formula, space group, case, theory, remark, isotropic ³¹P hyperfine coupling a [MHz], axial ³¹P hyperfine coupling b (A∥ = a + 2b) [MHz]
zinc-blende GaP, F-43m, "Zn on Ga's site next to a vacancy of P, charge +1, spin 1/2, about C3v symmetry, nucleus: P with 4 Ga at 2.36 Å, 5.79 Å from the atom with the most spin, mean of 6 alike", r²SCAN on HSE06 geometries, this charge is never the stable one; the isotropic part lacks core polarization, 17.1, 1.47
zinc-blende InP, F-43m, "Fe on In's site, charge -1, spin 2, about D2d symmetry, nucleus: P with 4 In at 2.56 to 2.57 Å, 6.42 Å from the atom with the most spin, mean of 4 alike", r²SCAN on HSE06 geometries, the isotropic part lacks core polarization, 6.32, 0.94